Compound, Space group, System, Method, Result
C12H14N2O3S3, P-1, -, r2SCAN+rVV10, electron m* at 13° relative to [11−1] 2.3 mₑ; electron effective mass at 7° from the a axis 5.9 mₑ; electron m* at 11° relative to [1−1−1] 23 mₑ
Ca3MgZn3, C2/m, -, r²SCAN, 3d-projected electron count per Zn site in the occupied bands 10; EF-referenced center of mass of the occupied Zn 3d partial DOS -7.34 eV
LaIrPdSn2, P4/nmm, -, r²SCAN, unscreened Drude plasma energy 4.29 eV; smallest principal value of unscreened ħω_p 2.69 eV; lowest plasmon energy 13.30 eV; Q_LSP (−ε′/ε″) at 633 nm 0.31; total solar absorptance of an opaque surface 42 %; visible light transmission (VLT) through a 10 nm film 41 %
ScZr2Zn9, R-3m, -, r²SCAN, volume 16.1 A^3/atom
TlAlP2S7, C2, -, HSE, calculated Eg (direct) 3.40 eV; calculated fundamental gap including spin–orbit effects 3.12 eV; calculated minimum direct band gap with spin-orbit coupling 3.33 eV
Pu2Pt4GaSi3, P-4m2, -, r²SCAN, unscreened plasma frequency 2.93 eV; Fermi-surface rms average of vF 2.81 ×10⁵ m/s; resistivity–mean free path product (ρλ) 19.6 ×10⁻¹⁶ Ω m²; smallest principal plasma frequency 1.69 eV; maximum plasma energy ħω_p 3.39 eV; resistivity–mean free path product along the best axis 15.5 ×10⁻¹⁶ Ω m²
C10H8ClN3O4, P-1, -, r2SCAN+rVV10, average atomic basin volume of carbon from Bader analysis 8.6 Å³; average atomic basin volume of hydrogen from Bader analysis 6.2 Å³; average atomic basin volume of oxygen from Bader analysis 16.6 Å³; average atomic basin volume of nitrogen from Bader analysis 11.1 Å³; average atomic basin volume of chlorine from Bader analysis 27.2 Å³
C18H32N8O2, P-1, -, r2SCAN+rVV10, volume 8.3 A^3/atom
La2ZnAl3, P6_3/mmc, -, r²SCAN, optical absorption per unit volume of a small spherical particle in water between 400 and 700 nm 12 μm²/μm³; optical absorption per unit volume of a small spherical particle in water between 700 and 1350 nm 4.4 μm²/μm³
Sr2Cu2TeO6Br2, P2_1/c, -, r²SCAN, critical temperature for antiferromagnetic order 56 K; magnetic ordering temperature in the mean-field approximation 156 K; ΘCW -144 K; magnon bandwidth W 90 meV; fastest spin-wave speed 30 km s⁻¹
BaLaNpO6, P-31c, 237Np nuclear gamma resonance (NGR) spectrum, r²SCAN, Np IS vs. NpAl2 -81 mm/s; nuclear quadrupole coupling constant of neptunium 63.82 mm/s; principal component of the electric field gradient at the neptunium site 32.6 ×10²¹ V/m²; ηQ(Np) 0.00
Ti4Fe7Ge6, Im-3m, -, r²SCAN, net spin moment 0.41 μB/atom
CuNiAsS2, Cmc2_1, -, r²SCAN, calculated VBM–CBM gap 0.00 eV
Ca6Si2NH, P21/c, -, r²SCAN, average atomic basin volume of calcium from Bader analysis 15.1 Å³; average atomic basin volume of silicon from Bader analysis 49.6 Å³; average atomic basin volume of nitrogen from Bader analysis 18.2 Å³; average atomic basin volume of hydrogen from Bader analysis 13.3 Å³
FeRh2Zn, Fm-3m, -, r²SCAN, net magnetization 0.97 T; spin polarization P at the Fermi energy 18 %
BaYAuSe3, C2/m, -, r2SCAN+rVV10, volume 27.1 A^3/atom